Computed values

Cu(111) (bare) versus SiOCH, represented by methylated amorphous SiO$_2$ with 2.8 Si–CH$_3$ and 1.4 OH per nm², initial uptake of tricarbonyl(2,3-dimethylbutadiene)ruthenium after the inhibitor butanethiol (100 Pa; a full layer wherever it stays), precursor gas at 10 Pa
functional: transition-state theory on optB88-vdW//r2SCAN+rVV10 (no better than guessing on published processes)
remark: r2SCAN+rVV10 missed its lab check on sticking probabilities; first steps on ideal surfaces, not a film's selectivity; one patch of a glass that a learned potential made; the limits are for a further step that takes 1 s or no time; the slab may have a lower form; this approach missed its lab check on selectivity; uptake on Cu(111) is rough; uptake on SiOCH may be too low
log10 uptake-rate ratio, Cu(111) over SiOCH, at 250 °C (lower bound): -35.5
upper estimate of log10 of the uptake rate on Cu(111) relative to SiOCH at 250 °C: -33.7